Computed values

[HSEsol] orthorhombic Na4Li7Cu3SnTe9 in C2221: energy of formation = -0.80 eV per atom
[r²SCAN] tetragonal Co3Ni in I4/mmm: largest atomic moment = 2.00 μB, magnetisation = 1.69 T, size of the spin polarisation at Fermi level = 66 %, lead of parallel spins over the best other order = 118 meV per magnetic atom
[r²SCAN] ZrReSi in Pnma, (001) surface: surface energy = 2.31 J/m²
[r²SCAN] rhombohedral NaTi3N4 in R-3m: bulk modulus = 188 GPa
[r²SCAN] CaGeO3 garnet: density = 4.41 g/cm³, energy above competing phases = -9 meV/atom, cohesive energy = 5.43 eV/atom [experimental value: density = 4.44 g/cm³ (garnet)]
[r²SCAN] monoclinic Ba4CoFeN4 in P21/m: energy of formation = -0.67 eV per atom
[r²SCAN+rVV10] orthorhombic Fe2Se3 in Pmmn: largest atomic moment = 3.25 μB, magnetisation = 0.00 T, lead of parallel spins over the best other order = -425.4 meV per magnetic atom
[r²SCAN+U] WMoO3 in R-3: density = 9.07 g/cm³, energy above competing phases = 168 meV/atom
[r²SCAN] trigonal CaGe2Bi2 in P-3: energy of formation = -0.30 eV per atom
[r²SCAN] monoclinic Ir2Au3 in P21/c: net moment = 0.00 μB per atom
[r²SCAN] triclinic SrIn2WTe6 in P1: volume = 34.7 Å³ per atom
[r²SCAN+rVV10] rhombohedral Ag2MnV3Se2S6 in R3m: energy of formation = -0.81 eV per atom
[r²SCAN+U] monoclinic InVO3 in C2 (remark: the magnetic order is undecided): magnetisation = 0.30 T
[r²SCAN+rVV10] SbB2O3(CO3) in P63/mmc: density = 3.24 g/cm³, energy above competing phases = 312 meV/atom, cohesive energy = 5.69 eV/atom
[r²SCAN] rhombohedral Rh2Si3S3 in R-3: net moment = 0.00 μB per atom
[r²SCANh] orthorhombic InVO4 in Pca21: calculated least direct gap = 2.81 eV, density = 5.97 g/cm³, energy above competing phases = 229 meV/atom [experimental value: InVO4 (phase not stated): density = 4.61 g/cm³ (crystalline phase)]
[r²SCAN] monoclinic Be3Zn3P4 in Pm, (0 1 1) surface plane: surface energy = 0.58 J/m²
[r²SCAN] monoclinic ordered In0.5GaAl0.5O3 in P21/c: energy of formation = -2.29 eV per atom
[r²SCAN+U] tetragonal ZnMnO2 in I-42m: largest atomic moment = 4.03 μB, magnetisation = 0.00 T, lead of parallel spins over the best other order = -98 meV per magnetic atom
[r²SCANh] chalcopyrite LiGaTe2 in I-42d: volume = 29.9 Å³ per atom
[r²SCAN] monoclinic GaHfN2 in P2/m: energy of formation = -1.24 eV per atom
[r²SCAN] BiVO4 in Ama2: calculated band gap = 2.41 eV
[GGA-PBEsol] tetragonal Fe5SiB2 in I4/mcm: energy of formation = -0.40 eV per atom
[r²SCAN] hexagonal Hf2TaC2N in P63mc: energy of formation = -1.27 eV per atom
[r²SCAN+rVV10] triclinic GeSiN2S in P-1: energy of formation = -0.66 eV per atom
[r²SCAN+DMFT at 600 K with a fixed double counting, paramagnetic] cubic BaPd4Sn12 in Im-3: paramagnet's gap by DMFT = 0.0 eV, mass enhancement by DMFT = 1.00, electronic heat capacity coefficient γ by DMFT, per formula unit = 18.1 mJ/(mol K²), largest instantaneous local moment along one axis by DMFT = 0.72 μB, paramagnet's largest lasting local moment along one axis by DMFT = 0.00 μB
[r²SCAN+rVV10] monoclinic LaMg2AsS5 in C2: energy of formation = -1.48 eV per atom
[r²SCAN] Y5C3P in R3: calculated band gap = 1.07 eV
[HSE] orthorhombic YFeO3: calculated band gap = 3.65 eV [experimental value: band gap = 2.6 eV]
[r²SCAN+U] orthorhombic LiMg(SO4)F in Imma: volume = 10.8 Å³ per atom
[r²SCAN] Sr2Co2ScN3 in C2/m: net moment = 0.00 μB per atom
[r²SCAN] orthorhombic Ni2Pd6B in Pmmm: shear modulus = 51 GPa, Young's modulus = 140 GPa